First-principles data

1. Cu2FeSe4Si in I-42m: r²SCAN formation energy per atom -0.38 eV per atom
2. Ge2LaPd2 in P4/nmm: r²SCAN ρλ product along the least favorable axis 30.6 ×10⁻¹⁶ Ω m²
3. Ga2Sc3 in I4/mcm: r²SCAN density of electronic states at εF 0.33 per eV per atom
4. La2MgO12Ru3Sr2 in P1: r²SCAN second-order elastic constant C24 2.6 GPa, second-order elastic constant C25 2.3 GPa, second-order elastic constant C26 0.0 GPa, second-order elastic constant C34 -1.8 GPa, second-order elastic constant C35 3.1 GPa, second-order elastic constant C36 -0.6 GPa
5. GeRbSe3V in P2_1/m: r2SCAN+rVV10 mean Bader basin volume V_Bader of Rb 27.8 Å3, mean Bader basin volume V_Bader of Ge 18.1 Å3, mean Bader basin volume V_Bader of V 10.8 Å3, mean Bader basin volume V_Bader of Se 32.2 Å3
6. CsRb3Hg2Pb2 in Pm: r²SCAN effective mass mn* for electrons 8° away from [10−1] 0.39 m_e, effective mass mn* for electrons 10° away from [101] 0.81 m_e, effective mass of electrons along the crystallographic b axis 0.82 m_e
7. Se3Zr2 in P2_1/m: r²SCAN second-order elastic constant C44 47.3 GPa, second-order elastic constant C55 37.7 GPa, second-order elastic constant C66 29.7 GPa, second-order elastic constant C15 -1.1 GPa, second-order elastic constant C25 9.4 GPa, second-order elastic constant C35 19.8 GPa
8. Ca3B2N4 in Pnnm: r2SCAN shifted to the HSE06 gap direct-transition absorption onset at α = 1 × 10⁴ cm⁻¹ 4.59 eV, computed optical absorption onset relative to Eg 1.02 eV, direct-transition absorption onset at α = 10 × 10⁴ cm⁻¹ 4.94 eV, α at 589 nm (direct transitions only) 0.00 per μm, maximum theoretical PV efficiency for a 0.5-micrometer-thick absorber (direct absorption only) 0.0 %